Sc3PbC in Pm-3m | Ziman's formula (on r2SCAN's electron-phonon coupling, with PBEsol's spin-orbit correction) | (1/ρ)(dρ/dT) of the phonon-limited resistivity at 300 K in r2SCAN with any SOC correction: 0.411 % per K